According to HSE06 on r2SCAN geometries, a Ga atom (neighbours O at 1.90, 1.92, 1.93 and 2.06 Å; nearest metal Ga at 2.79 Å; 1.58 Å from the defect) at an O vacancy (charge +1; the missing O was bonded to 1 In and 2 Ga; nearest metals Ga at 1.6 Å, Ga at 1.7 Å, In at 2.6 Å, Ga at 3.3 Å and In at 3.7 Å) in indium gallium oxide (amorphous, 1 In per 5 Ga) (remark: a learned potential made the glass; this form is never the stable one in HSE06) has a net s spin on the atom (in its PAW sphere) of 0.038 electrons, a net p spin on the atom (in its PAW sphere) of 0.037 electrons and a net d spin on the atom (in its PAW sphere) of 0.009 electrons. According to HSE06 on r2SCAN geometries, an O atom (neighbours Zn at 1.91 Å (which has 4 O), Zn at 2.00 Å (4 O), In at 2.15 Å (5 O), In at 2.27 Å (4 O); 2.49 Å from the defect) at an O vacancy holding one H (charge 0; as H on metal; the missing O was bonded to 1 In and 3 Zn; nearest metals In at 1.9 Å, Zn at 1.9 Å, In at 2.4 Å, In at 2.6 Å and Zn at 3.2 Å) in indium zinc oxide (amorphous, 1 In per 2 Zn) (remark: a learned potential made the glass; it may ionize in a larger cell; this form is never the stable one in HSE06) has a net s spin on the atom (in its PAW sphere) of 0.008 electrons and a net p spin on the atom (in its PAW sphere) of 0.070 electrons.